Calculated properties

Task: estimate the ωB97M-V with measured sublimation enthalpies and rev-vdW-DF2's formation energy of the solid result for the reaction NbCp(CO)4(g) + 11/3 SiH2I2(g) → NbSi2(s) + 5/3 SiI4(g) + 5/3 CH3CCH(g) + 4 CO(g) + 5/2 H2(g) + 2/3 HI(g) (remark: this method missed its lab check).
Answer: reaction enthalpy ΔH at T = 298 K 2.32 eV

Q: What does r2SCAN give for vacancy-compensated Mg-doped wurtzite Al0.75Sc0.25N (Mg on 12.5% of cation sites, vacancies on 4.17% of N sites) (fully relaxed, single Al30Sc12Mg6N46 SQS) (remark: not checked against measurements)?
A: The unit-cell edge length a is 3.274 angstrom and the lattice parameter c is 5.018 angstrom.

Task: estimate the r²SCAN+rVV10 result for the band of the Si-O stretch of O bonded to Si and two Zr (mixed with the skeletal bend at Si bonded to three C and O; one mode per cell) at the reacting site after the step O-H* + SiMe3(NMe2) → O-SiMe3* + HNMe2 on ZrO2(-111) (monoclinic, hydroxylated, 4.5 bridging OH/nm²) (computational cell 1.3 nm² in area) (remark: the product may have lower forms).
Answer: mean internuclear distance r of the bonds taking part in the stretch 1.654 angstrom, Cartesian force constant of the bonded pair projected onto the bond axis 21.6 eV/Å² and weight of the assigned motion in the band 57 %

Q: What does transition-state theory on HSE06-D3(BJ)//r²SCAN+rVV10 give for pyridine adsorbed on Cu2O(100) with 5.6 bridging OH per nm² (a model of copper's native oxide) (1.43 nm² cell) (remark: not checked against measurements)?
A: The Arrhenius activation energy E_a,des for desorption of the intact molecule, T = 250 °C is 0.68 eV, the 150 °C rate constant for desorption as the intact molecule, as log10(k/s⁻¹) is 8.1, the 250 °C rate constant for desorption as the intact molecule, as log10(k/s⁻¹) is 9.6, the 350 °C rate constant for desorption as the intact molecule, as log10(k/s⁻¹) is 10.7 and the 450 °C rate constant for desorption as the intact molecule, as log10(k/s⁻¹) is 11.4.

Q: What does r²SCAN on r²SCAN+rVV10 geometries give for an O atom (in C5H9O2; bonded to H and C; donating an H bond to O) of reacted acetylacetone (enol) (turned into C5H9O2 (with H from the slab, on Si)) on hydrogen-passivated Si(111) surface with one H per outermost Si atom (adsorbed at an areal density of 0.87/nm²) (remark: other products may be lower)?
A: The ground-state QTAIM charge of O is -1.23 e, the Bader charge on O in the core-hole state, including the charge of the hole is -0.75 e and the number of electrons gained by the adsorbate on core-hole formation from Bader analysis, which overestimates the charge transfer is 0.11.

Q: What does scalar-relativistic r²SCAN give for an isolated pair of neutral Ge and Xe atoms (lowest electronic state found, positive if the Xe end is positive)?
A: The μ(R = 2.2 Å) is 3.43 D, the μ(R = 2.4 Å) is 3.02 D, the μ(R = 2.6 Å) is 2.59 D, the μ(R = 2.8 Å) is 2.16 D and the μ(R = 3 Å) is 1.75 D.

Q: What does dielectric-dependent range-separated hybrid r²SCAN give for Ti adatom on freestanding monolayer 1T-ZrSe2 (remark: a further charge may be stable)?
A: The lowest-energy charge state for a mid-gap Fermi level is 1 e, the upper end of the range of stable charges is 2 e and the minimum stable defect charge q_min is -2 e.

Q: What does r²SCAN+rVV10 give for the reaction [C5H13O2Si]* + Ru(PhEt)(Et-chd) → [C5H13O2Si]Ru(PhEt)* + Et-chd (Ru(PhEt)(Et-chd) = (1-ethyl-1,4-cyclohexadiene)(ethylbenzene)ruthenium) at a full inhibitor layer of trimethoxy(propyl)silane (bound by Si(nPr)(OMe)3 + H* → SiC5H13O2* + CH4O; 2.8 per nm²) on amorphous SiO2 surface with an OH density of 4.1 nm⁻² (1.45 nm² of surface per supercell) (remark: not checked against measurements; one patch of a glass that a learned potential made; the slab has a lower form)?
A: The reaction energy between isolated reactants and isolated products is 2.53 eV.